Calculated properties

Ga2SeS (P63mc), sheet, 1 layer | PBE+D3(BJ) (remark: doubtful) | conduction band minimum below the vacuum level: 4.0 eV